Calculated properties

Calculations on WOF₂(a) → WOF(a) + F(a) on the W(110) facet with r2SCAN+rVV10//rev-vdW-DF2 (remark: this method puts whole depositions too far uphill) yield a ΔEr (each adsorbed species calculated separately) of -0.29 eV.

With DFT (r2SCAN), we obtain for Sn on Ge's site in diamond-cubic Ge (Fd-3m) (at the measured lattice, charge 0) (remark: such values missed their lab check; one k-point can split like atoms by about 0.3 eV) an initial-state chemical shift of the Ge 2p binding energy with respect to the defect-free host, averaged over 4 atoms located 2.6 Å from the center of the defect of -0.14 eV, an initial-state chemical shift of the Ge 2p binding energy with respect to the defect-free host, averaged over 11 atoms located 4.0 Å from the center of the defect of -0.01 eV and an initial-state chemical shift of the Ge 2p binding energy with respect to the defect-free host, averaged over 4 atoms located 4.7 Å from the center of the defect of 0.02 eV.